Calculated properties

r2SCAN with HSE06 band edges + a hydrogenic model with r2SCAN's band mass predicts that a substitutional B impurity at the Cd site in hawleyite (cadmium sulfide) (remark: this method missed its lab check) has a (+1/0) thermodynamic transition level above the valence band edge of 2.08 eV and a (+1/0) thermodynamic transition level below the conduction band edge of 0.03 eV.
rev-vdW-DF2 predicts that Ge on Mo's site in free-standing monolayer 2H-MoS2 (remark: such values missed their lab check) has a (+1/0) thermodynamic transition level above the valence band edge of -0.02 eV, a (+1/0) thermodynamic transition level below the conduction band edge of 1.74 eV, a vacuum-aligned ε(+1/0) of -6.18 eV, a (0/-1) thermodynamic transition level above the valence band edge of 0.89 eV, a (0/-1) thermodynamic transition level below the conduction band edge of 0.83 eV and a vacuum-aligned ε(0/-1) of -5.27 eV.
r2SCAN+rVV10 with HSE06 band edges gives Fe in an interstitial position in AlSb (aluminum antimonide) [F-43m, No. 216] (remark: a lower state may be missing; spin-orbit coupling matters here, and is left out; less sure for a partly filled d or f shell) a (+1/0) thermodynamic transition level above the valence band edge of 0.94 eV, a (+1/0) thermodynamic transition level below the conduction band edge of 0.81 eV, a (0/-1) thermodynamic transition level above the valence band edge of 1.63 eV and a (0/-1) thermodynamic transition level below the conduction band edge of 0.13 eV.
DD-r2SCAN gives a nitrogen–silicon divacancy (V<sub>N</sub>–V<sub>Si</sub>) in beta-silicon nitride (in its lowest form at each charge) (remark: not checked against measurements) a (-1/-3) thermodynamic transition level above the valence band edge of 2.89 eV, a pressure coefficient of ε(-1/-3) − E<sub>V</sub> of 20 meV/GPa and a pressure dependence of the (-1/-3) level depth below E<sub>C</sub>, d(E<sub>C</sub> − E<sub>T</sub>)/dP of -6 meV/GPa.
G₀W₀@r2SCAN + r2SCAN relaxation energies predicts that a substitutional La impurity at the C site in 3C-silicon carbide [F-43m, No. 216] (remark: less sure for a partly filled d or f shell; a charge may not be stable; an unsure finite-size correction; not converged with the cell's size; not checked against measurements) has a (+5/+4) thermodynamic transition level above the valence band edge of -0.01 eV.
r2SCAN+rVV10 + SOC gives W substituting for Mo adjacent to V_Te in free-standing monolayer 2H-MoTe<sub>2</sub> (remark: such values missed their lab check) a (+1/0) thermodynamic transition level above the valence band edge of -0.55 eV, a (+1/0) thermodynamic transition level below the conduction band edge of 1.59 eV, a vacuum-aligned ε(+1/0) of -5.50 eV, a (0/-1) thermodynamic transition level above the valence band edge of 0.88 eV, a (0/-1) thermodynamic transition level below the conduction band edge of 0.16 eV and a vacuum-aligned ε(0/-1) of -4.06 eV.
DFT (r2SCAN) gives C in an interstitial position in monoclinic hafnium oxide [P2<sub>1</sub>/c, No. 14] (net spin 1 μB at charge -1 and 0 μB at charge -2, in a metastable form at charge -1) (remark: one charge is never the lowest (negative U); this method missed its lab check) a (-1/-2) thermodynamic transition level above the valence band edge of 2.65 eV and a (-1/-2) thermodynamic transition level below the conduction band edge of 1.93 eV.
DD-RSH-CAM gives Ti on C's site in C [Fd-3m] (remark: less sure for a partly filled d or f shell; this method missed its lab check) a (+1/0) thermodynamic transition level above the valence band edge of 0.20 eV, a (+1/0) thermodynamic transition level below the conduction band edge of 5.35 eV, a (0/-1) thermodynamic transition level above the valence band edge of 4.27 eV and a (0/-1) thermodynamic transition level below the conduction band edge of 1.29 eV.
hybrid DFT (HSE06) gives an oxygen divacancy (V<sub>O</sub>–V<sub>O</sub>) in InGaZnO<sub>4</sub> (IGZO) [P2/m, No. 10] (with its cations ordered, on the O site with 3 In + 1 Zn neighbours at a mean 2.12 Å and the O site with 3 In + 1 Zn neighbours at a mean 2.12 Å, net spin 1 μB at charge +1 and 0 μB at charge 0, in a metastable form at charge 0) (remark: one charge is never the lowest (negative U)) a (+1/0) thermodynamic transition level above the valence band edge of 2.97 eV and a (+1/0) thermodynamic transition level below the conduction band edge of 0.05 eV.
HISS gives Rh in an interstitial position in alpha-alumina [R-3c, No. 167] (net spin 1 μB at charge 0 and 0 μB at charge -1) (remark: this method missed its lab check) a (0/-1) thermodynamic transition level above the valence band edge of 6.80 eV and a (0/-1) thermodynamic transition level below the conduction band edge of 2.65 eV.
HSE06 (relaxed in HSE06) gives nitrogen substituting for oxygen in amorphous indium gallium zinc oxide (In:Ga:Zn = 1:1:2) (at an O site originally bonded to Zn at 1.98 Å, In at 2.11 Å, Zn at 2.13 Å, In at 2.21 Å) (remark: a learned potential made the glass; not checked against measurements, and a related check on crystals missed; one site in one model) a (+1/-1) thermodynamic transition level above the valence band edge of 1.55 eV.
r2SCAN+rVV10 + SOC predicts that P on S's site beside a vacancy of S across the layer in free-standing monolayer 2H-WS2 (remark: such values missed their lab check) has a (+1/0) thermodynamic transition level above the valence band edge of -0.36 eV, a (+1/0) thermodynamic transition level below the conduction band edge of 2.07 eV, a vacuum-aligned ε(+1/0) of -6.08 eV, a (0/-1) thermodynamic transition level above the valence band edge of 0.59 eV, a (0/-1) thermodynamic transition level below the conduction band edge of 1.12 eV and a vacuum-aligned ε(0/-1) of -5.13 eV.
r2SCAN with HSE06 band edges predicts that Mg in an interstitial position in zinc-blende aluminum arsenide (remark: a lower state may be missing; the guest may have taken a host atom's site) has a (+2/0) thermodynamic transition level above the valence band edge of 1.75 eV and a (+2/0) thermodynamic transition level below the conduction band edge of 0.34 eV.
G₀W₀@r2SCAN + r2SCAN relaxation energies gives Ag in an interstitial position in cassiterite (tin dioxide) (remark: a lower state may be missing; less sure for a partly filled d or f shell; the host's gap may be too narrow; not converged with the cell's size; not checked against measurements) a (+2/+1) thermodynamic transition level above the valence band edge of 1.20 eV.
r2SCAN with HSE06 band edges gives a substitutional C impurity at the O site in ferroelectric orthorhombic zirconia (on the 4a site with 3 Zr + 1 O neighbours at a mean 2.23 Å) (remark: a charge may not be stable; the host's gap may be too narrow) a (+3/+2) thermodynamic transition level above the valence band edge of 2.78 eV, a (+3/+2) thermodynamic transition level below the conduction band edge of 2.72 eV, a (+2/+1) thermodynamic transition level above the valence band edge of 2.95 eV and a (+2/+1) thermodynamic transition level below the conduction band edge of 2.54 eV.
DD-r2SCAN gives a substitutional P impurity at the O site in low quartz (silica) (net spin 1 μB at charge +2 and 2 μB at charge +1, in a metastable form at charge +1) (remark: it has rearranged away from the named sites) a (+2/+1) thermodynamic transition level above the valence band edge of 3.79 eV and a (+2/+1) thermodynamic transition level below the conduction band edge of 6.79 eV.
dielectric-dependent range-separated hybrid r2SCAN gives interstitial palladium within the layer of free-standing single-layer 2H-WSe<sub>2</sub> (remark: the same atoms are lower as another defect; a charge is only barely stable; such values missed their lab check) a (-1/-2) thermodynamic transition level above the valence band edge of 1.97 eV, a (-1/-2) thermodynamic transition level below the conduction band edge of 0.61 eV and a vacuum-aligned ε(-1/-2) of -3.80 eV.
r2SCAN with HSE06 band edges predicts that Sn on Y's site in YAG (Y3Al5O12) [Ia-3d] (remark: the host's gap may be too narrow; this method missed its lab check) has a (+1/-1) thermodynamic transition level above the valence band edge of 3.98 eV and a (+1/-1) thermodynamic transition level below the conduction band edge of 2.27 eV.
DD-RSH-CAM + a hydrogenic model with r2SCAN's band mass predicts that Mg in an interstitial position in AlIn<sub>3</sub>As<sub>4</sub> [P-43m, No. 215] (an ordered alloy) (remark: a lower state may be missing; spin-orbit coupling matters here, and is left out; this method missed its lab check) has a (+2/+1) thermodynamic transition level above the valence band edge of 1.13 eV, a (+2/+1) thermodynamic transition level below the conduction band edge of 0.02 eV, a (+1/0) thermodynamic transition level above the valence band edge of 1.15 eV and a (+1/0) thermodynamic transition level below the conduction band edge of 0.00 eV.
r2SCAN with HSE06 band edges predicts that a substitutional C impurity at the Y site in cubic yttrium oxide (on the 24d site with 6 O neighbours at a mean 2.28 Å) (remark: a charge may not be stable; the host's gap may be too narrow; this method missed its lab check) has a (-1/-2) thermodynamic transition level above the valence band edge of 5.03 eV and a (-1/-2) thermodynamic transition level below the conduction band edge of 0.62 eV.
G₀W₀@r2SCAN + r2SCAN relaxation energies predicts that P in an interstitial position in diamond cubic silicon (remark: a lower state may be missing; a charge may not be stable; not converged with the cell's size; not checked against measurements) has a (+1/0) thermodynamic transition level above the valence band edge of 0.77 eV and a (0/-1) thermodynamic transition level above the valence band edge of 0.83 eV.
hybrid DFT (HSE06) predicts that N on O's site in amorphous In2O3 (at an O site originally bonded to In at 2.09 Å, In at 2.10 Å, In at 2.17 Å) (remark: a learned potential made the glass; not checked against measurements, and a related check on crystals missed; one site in one model) has a (+1/-1) thermodynamic transition level above the valence band edge of 1.57 eV.